Computed values

Q: What does r²SCAN+rVV10 give for a gain peak (mostly the antisymmetric B-H stretch of BH2 bonded to Ge and Si) in the infrared difference spectrum (after less before, reacting groups only, field normal to the surface, 20 cm-1 line width) of the step BH3(g) + H* → BH2* + H2(g) (at a surface Ge atom next to Si) on H-covered Si(001)-2×1 (2.4 nm² cell) (remark: not checked against measurements; the product may have lower forms)?
A: The IR intensity gain per cell, expressed as a single line of equal peak height is 6.4 km/mol.

Q: What does r²SCAN+rVV10 give for a gain peak (mostly the O-H stretch of hydrogen-bonded OH bonded to Si; the higher in wavenumber of 2 such) in the infrared difference spectrum (after less before, reacting groups only, field normal to the surface, 20 cm-1 line width) of the step O-H* + SiMe3(NMe2) → O-SiMe3* + HNMe2 on α-quartz SiO₂(0001) with 9.7 geminal silanols per nm² (cell area 1.4 nm²) (remark: not checked against measurements; the product may have lower forms)?
A: The IR intensity gain per cell, expressed as a single line of equal peak height is 1.1 km/mol.

Task: estimate the r²SCAN+rVV10 result for a gain peak (mostly the Si-H stretch of SiH bonded to four Mo) in the infrared difference spectrum (after less before, reacting groups only, field normal to the surface, 20 cm-1 line width) of the step SiH2Cl* → SiH2* + Cl* (earlier: SiH2Cl2 dissociates at its bond to Cl) on Mo(110) (clean) (cell area 1.1 nm²) (remark: not checked against measurements; the product may have lower forms).
Answer: IR intensity gain per cell, expressed as a single line of equal peak height 31 km/mol

Task: estimate the r²SCAN+rVV10 result for a gain peak (mostly the N-H stretch of NH bonded to two Si) in the infrared difference spectrum (after less before, reacting groups only, field normal to the surface, 20 cm-1 line width) of the step N-H* + HfCl4 → N-HfCl3* + HCl on β-Si3N4(10-10) with 4.5 NH2 and 4.5 NH per nm² (1.3 nm² cell) (remark: not checked against measurements; the product may have lower forms).
Answer: IR intensity gain per cell, expressed as a single line of equal peak height 7.3 km/mol

Task: estimate the r²SCAN+rVV10 result for a gain peak (mostly the antisymmetric C-H stretch of CH3 bonded to Si) in the infrared difference spectrum (after less before, reacting groups only, field normal to the surface, 20 cm-1 line width) of the step SiHMe3 → SiMe3* + H* on Ru(0001) (clean) (cell area 1.0 nm²) (remark: not checked against measurements; the product may have lower forms).
Answer: IR intensity gain per cell, expressed as a single line of equal peak height 2.9 km/mol

Q: What does r²SCAN+rVV10 give for a gain peak (mostly the C-O stretch of CO bonded to Ni) in the infrared difference spectrum (after less before, reacting groups only, field normal to the surface, 20 cm-1 line width) of the step Ni(CO)4 → Ni(CO)3* + CO* on Rh(111) (clean) (cell area 1.0 nm²) (remark: not checked against measurements; the product may have lower forms)?
A: The IR intensity gain per cell, expressed as a single line of equal peak height is 480 km/mol.